Calculated properties

| formula | functional | reaction enthalpy at 298 K [eV] |
|---|---|---|
| reaction of Mo(C6H6)2 vapor with 6 equiv of H2 gas yielding solid molybdenum and 6 equiv of C2H4 gas | CCSD(T) with measured sublimation enthalpies | -0.24 |